First-principles data

We ran r2SCAN+rVV10 with HSE06 band edges on the CaS(100) [Fm-3m]/SiGe(110) [F-43m] heterojunction, coincidence cell 2 and found that its valence band step from SiGe to CaS is -2.47 eV and its conduction band step from SiGe to CaS is -0.0812 eV. We ran r2SCAN+rVV10 with HSE06 band edges on Fm-3m CaF2(111) on Fdd2 PtF4(110) and found that its valence band step from PtF4 to CaF2 is -1.50 eV and its conduction band step from PtF4 to CaF2 is 4.69 eV. When the Li2Se(110) [Fm-3m]/AgAlSe2(101) [I-42d] heterojunction is calculated with r2SCAN+rVV10 with HSE06 band edges, the valence band step from AgAlSe2 to Li2Se is -0.242 eV and the conduction band step from AgAlSe2 to Li2Se is 1.12 eV. We ran r2SCAN+rVV10 with HSE06 band edges on P63mc BeO(10-10) on Pnma CsPbBr3(010) and found that its valence band step from CsPbBr3 to BeO is -3.16 eV and its conduction band step from CsPbBr3 to BeO is 4.77 eV. When the BeF2(10-10) [P3_121]/Si2N2O(010) [Cmc2_1] heterojunction is calculated with r2SCAN+rVV10 with HSE06 band edges, the valence band step from Si2N2O to BeF2 is -4.03 eV and the conduction band step from Si2N2O to BeF2 is 0.382 eV. When the MgF2(110) [P4_2/mnm]/BaO(100) [Fm-3m] heterojunction is calculated with r2SCAN+rVV10 with HSE06 band edges, the valence band step from BaO to MgF2 is -5.62 eV and the conduction band step from BaO to MgF2 is 0.787 eV. We ran r2SCAN+rVV10 with HSE06 band edges on the KCl(100) [Fm-3m]/K2PdCl4(001) [P4/mmm] heterojunction and found that its valence band step from K2PdCl4 to KCl is -0.851 eV and its conduction band step from K2PdCl4 to KCl is 2.69 eV. We ran r2SCAN+rVV10 with HSE06 band edges on Pnma YF3(101) on P2/c GdTaO4(010) (remark: 4f levels left out) and found that its valence band step from GdTaO4 to YF3 is -2.01 eV and its conduction band step from GdTaO4 to YF3 is 2.70 eV. When the SnO2(100) [P4_2/mnm]/AlAs(110) [F-43m] heterojunction is calculated with r2SCAN+rVV10 with HSE06 band edges, the valence band step from AlAs to SnO2 is -2.93 eV and the conduction band step from AlAs to SnO2 is -2.06 eV. We ran r2SCAN+rVV10 with HSE06 band edges on the KF(100) [Fm-3m]/Li2PdO2(001) [Immm] heterojunction and found that its valence band step from Li2PdO2 to KF is -4.58 eV and its conduction band step from Li2PdO2 to KF is 0.573 eV. When Imm2 SrSi6N8(100) on P42/mnm MgSb2O6(100) is calculated with r2SCAN+rVV10 with HSE06 band edges, the valence band step from MgSb2O6 to SrSi6N8 is 1.70 eV and the conduction band step from MgSb2O6 to SrSi6N8 is 2.87 eV. We ran r2SCAN+rVV10 with HSE06 band edges on P4/nmm LaOF(001) on P63/mmc YSF(10-10), fit 2 and found that its valence band step from YSF to LaOF is -0.946 eV and its conduction band step from YSF to LaOF is 1.91 eV.